Compound & Case & Theory & Remark & Result \\
\hline
elementary step N2* → 2N* on Mo(110) in the presence of 5.3 CN* per nm² & lateral cell area: 1.12 nm² & harmonic transition-state theory on rev-vdW-DF2 & this method missed its lab check on clean surfaces' barriers; the layer rearranges into a higher form than its reference, and a lower one may exist & base-10 logarithm of the forward reaction rate constant in s⁻¹ at 200 °C 4.9; base-10 logarithm of the forward reaction rate constant in s⁻¹ at 300 °C 6.3; base-10 logarithm of the forward reaction rate constant in s⁻¹ at 400 °C 7.3; base-10 logarithm of the per-site reverse rate constant in s⁻¹ at 300 °C and unit coverages -11.6 \\
the reaction CCCCC* → CCC* + C2* on Si-terminated NiSi2(111) & - & rev-vdW-DF2 & this method missed its lab check; the surface itself rearranges & reaction barrier measured from the adsorbed reactant 1.07 eV \\
clean GaN(000-1)-(2×2) surface with Ga adatoms & reaction C3H8(g) → CH(CH3)2* + H* (dissociative adsorption; CH(CH3)2 goes to the Ga adatom and H to the N rest atom) at an adatom and the nearest rest atom (bare Ga and bare N), lateral cell area of 1.05 nm² & r²SCAN+rVV10 & - & product-state bond length of the newly formed C–Ga bond 1.97 Å; product-state bond length of the newly formed H–N bond 1.02 Å \\
(10-14)[1-210] symmetric tilt grain boundary in hcp Zr & - & DFT-r2SCAN & r2SCAN puts another bulk phase lower; may depend on the cell's size; the boundary is a wide layer & largest cavity radius, center to nearest nucleus 2.27 Å \\